Simulation summary

| Formula | Space group | Case | Functional | Total-energy difference E − E_P3m1 [meV per atom] |
|---|---|---|---|---|
| 6H-SiC | #186 | started as P63mc (form 1) | PBEsol | -0.37 |